Calculated properties

According to rev-vdW-DF2//r2SCAN+rVV10, Si2H6 adsorbed on fluorinated monoclinic HfO2(-111), with 18.3 F per nm² (coverage 0.76 per nm², intact) (remark: not checked against measurements; the surface is metastable, as it has a lower form) has an adsorption energy (negative if bound) of -0.33 eV. At the r2SCAN+rVV10//rev-vdW-DF2 level, Ru(CO)5 adsorbed on Ru(0001) precovered with 10.1 H per nm² (1.59 nm² cell) (remark: the same calculation in rev-vdW-DF2 missed its lab check on clean surfaces; a ligand is bound by another atom than usual; an adsorbed state may be short-lived; it may split as it lands; the search may have missed a lower arrangement of the layer) shows an adsorption energy (negative if bound) of -4.35 eV. According to harmonic transition-state theory on optB88-vdW//rev-vdW-DF2, the dissociation of adsorbed SiO into adsorbed O and Si on Al-terminated RuAl(100) (remark: the same calculation in rev-vdW-DF2 missed its lab check on barriers) has a log10 of the forward rate constant in s⁻¹ (200 °C) of 3.4, a log10 of the forward rate constant in s⁻¹ (300 °C) of 5.0, a log10 of the forward rate constant in s⁻¹ (400 °C) of 6.2, a log10 of the backward rate constant in s⁻¹ (300 °C, per site at unit coverages) of 5.5 and a log10 of the reaction probability per collision from the gas (300 °C) of 0.0. At the LDA on r2SCAN+rVV10 geometries level, La on the Hf sublattice paired with a missing O atom at the 180° ferroelectric domain wall on (010) in polar orthorhombic (Pca2₁) Hf0.5Zr0.5O2 (wall propagation by O passage through the cation plane, tetragonal mode flipped with zero polar-layer shift (local Pbca stacking), (001)-layered cations, total defect charge +1, sites (0, 0, 0) and (0.25, -0.25, 0.25) of the nonpolar prototype cell, 3-fold O site, areal pair density 1/(53 Å²)) (remark: not checked against measurements) shows a barrier for the same area of wall without the defect of 0.766 eV. At the HSE06 at r2SCAN's lattice level, the P(N) defect in wurtzite gallium mononitride (charge 0, C3v symmetry, local vibrational mode: the 2nd highest of 2, degenerate, in a phonon gap) (remark: its lab check passed, but had no case like this) shows a harmonic wavenumber of 478 cm-1. According to LAK on r2SCAN geometries, a Zn atom (bonded to 4 O; 3.76 Å from the defect) at an O vacancy holding one H (charge +1; as H on metal; the missing O was bonded to 1 Ga and 3 Zn; nearest metals Ga at 1.9 Å, Zn at 2.1 Å, Zn at 2.7 Å, Zn at 3.3 Å and Zn at 3.4 Å) in low-density amorphous InGaZnO4 (5.53 g/cm³) (remark: such values missed their lab check; a learned potential made the glass; the sign means little, as η is near 1) has a quadrupole coupling C_Q of ⁶⁷Zn of 26.3 MHz. At the LAK on r2SCAN geometries level, a Zn atom (neighbours O at 1.84, 1.92 and 1.95 Å; nearest metal In at 2.89 Å; 2.16 Å from the defect) at an O vacancy (charge +1; the missing O was bonded to 1 In, 1 Ga and 2 Zn; nearest metals Ga at 1.7 Å, Zn at 2.2 Å, In at 2.4 Å, Zn at 2.9 Å and Ga at 3.2 Å) in a-InGaZnO (In:Ga:Zn = 1:1:2) (remark: a learned potential made the glass; this form is never the stable one in HSE06) shows a net s spin on the atom (in its PAW sphere) of 0.004 electrons, a net p spin on the atom (in its PAW sphere) of 0.017 electrons and a net d spin on the atom (in its PAW sphere) of 0.015 electrons. At the rev-vdW-DF2 level, Cu(hfac)2 adsorbed on Al-terminated θ-CuAl2(001) precovered with 15.9 Al per nm² (1.83 nm² cell, hfac: hexafluoroacetylacetonate) (remark: it may split as it lands) shows a work function change on adsorption of 0.52 eV and a highest harmonic wavenumber of the adsorbate of 3131 cm-1. According to scalar-relativistic r2SCAN, the isolated neutral Mg–Cl diatomic system (energetically lowest electronic state obtained) has a highest occupied orbital energy (0.9 Å apart) of -3.19 eV, a highest occupied orbital energy (1 Å apart) of -3.20 eV, a highest occupied orbital energy (1.1 Å apart) of -3.39 eV, a highest occupied orbital energy (1.2 Å apart) of -3.66 eV, a highest occupied orbital energy (1.3 Å apart) of -3.90 eV and a highest occupied orbital energy (1.4 Å apart) of -4.07 eV. At the HSE06-D3(BJ)//r2SCAN+rVV10 level, the reaction Ru(tmm)(CO)3 → Ru(tmm)(CO)2* + CO (Ru(tmm)(CO)3 = tricarbonyl(trimethylenemethane)ruthenium) at a full inhibitor layer of butyltrihydroxysilane (bound by Si(nBu)(OH)3 + H* → SiC4H11O2* + H2O; 2.8 per nm²) on amorphous SiO2 with 4.1×10¹⁴ OH/cm² (in-plane cell area 1.45 nm²) (remark: not checked against measurements; from a constrained structure, not a true saddle; one patch of a glass that a learned potential made; the slab has a lower form) shows a transition-state energy (relative to the separated reactants) of 2.78 eV, an activation barrier (from the adsorbed state) of 3.45 eV and a shift of the transition-state energy by the inhibitor (inhibited less uninhibited surface, each at its best site) of 1.83 eV. According to r2SCAN on r2SCAN+rVV10 geometries, a surface Si atom (bonded to 2 Si, and to F and N of the adsorbate; 0.5 Å above the adsorbate-free surface's top heavy atom) beside reacted NF3 (split into F2N (on Si) and F (on Si)) on H–Si(111) (one Si–H bond per top-layer atom) (adsorbed at a surface density of 0.87 × 10¹⁴ per cm²) (remark: other products may be lower) has a Bader charge of Si (ground state) of 1.35 e and a Bader charge of Si (with the core hole, counting its charge) of 0.69 e. At the r2SCAN-D4/SMD//B3LYP-D4 level, the aqueous cleavage of the Si-Ge bond of Si(OSiH3)3-GeH3 (a cluster model of SiGe under its native oxide) by F⁻ (3 further explicit waters, etchant at 1 mol/L, associative path) (remark: this method missed its lab check) shows a Gibbs energy of the reactant complex relative to the separated reactants (25 °C) of 40.3 kJ/mol, a Gibbs energy of the first intermediate relative to the separated reactants (adduct, 25 °C) of 23.6 kJ/mol, a Gibbs energy of the second transition state relative to the separated reactants (Si-Ge breaks, 25 °C) of 42.6 kJ/mol, a Gibbs energy of the second intermediate relative to the separated reactants (with the bond broken and a new group on the center, 25 °C) of 20.5 kJ/mol, a Gibbs energy of the third transition state relative to the separated reactants (Si-O forms, 25 °C) of 36.8 kJ/mol and a Gibbs energy of the third intermediate relative to the separated reactants (with the bond broken and a new group on the center, 25 °C) of 28.1 kJ/mol. According to r2SCAN meta-GGA, AsGaIn≡As• near Al2O3 on As-terminated In0.5Ga0.5As(001) (1.3 Å into the In0.5Ga0.5As from interface 1, the upper As-terminated (001) face of In0.5Ga0.5As against Al2O3, total charge 0, reaction: As-H + H2O → As-OH + H2) (remark: one path at one site in one model; an end point may not be fully relaxed; the path dips below its end; not checked against measurements) has an energy of the final state relative to the neutral passivated site alone and H2O in the gas of 0.04 eV. At the r2SCAN+rVV10 level, F/diamond(100), coverage 23.7 F nm⁻², adsorbed on the clean 2×1 reconstruction with symmetric dimers (1.01 nm² slab cell) (remark: a rebuilt layer, which a real surface needn't reach; r2SCAN+rVV10's magnetism here may be an artefact) shows a mean Bader charge (added F bonded to 1 C) of -0.65 e and a mean F-C bond length (added F bonded to 1 C) of 1.346 Å. At the r2SCAN meta-GGA level, Ir on Al's site in alpha-Al2O3 (R-3c) (remark: this charge state isn't settled) shows a distance from the Ir atom to its nearest neighbour, O (charge +3) of 1.89 Å, a displacement of the Ir atom from the lattice site (charge +3) of 0.07 Å, a distance from the Ir atom to its nearest neighbour, O (charge +2) of 1.93 Å, a displacement of the Ir atom from the lattice site (charge +2) of 0.06 Å, a distance from the Ir atom to its nearest neighbour, O (charge +1) of 1.98 Å and a displacement of the Ir atom from the lattice site (charge +1) of 0.05 Å. According to harmonic transition-state theory on optB88-vdW//rev-vdW-DF2, *SiCl3CH3 → *SiCl2CH3 + *Cl on NbSi2(10-12) (Si-terminated) (remark: the same calculation in rev-vdW-DF2 missed its lab check on barriers) has a log10 of the forward rate constant in s⁻¹ (200 °C) of 6.1, a log10 of the forward rate constant in s⁻¹ (300 °C) of 7.2, a log10 of the forward rate constant in s⁻¹ (400 °C) of 7.9, a log10 of the backward rate constant in s⁻¹ (300 °C, per site at unit coverages) of 0.1 and a log10 of the reaction probability per collision from the gas (300 °C) of -4.6.